DFT results

When Hg<sub>2</sub>AlBr<sub>4</sub> (P-1) is calculated with r2SCAN+D4, the net magnetization is 0.00 μB/atom.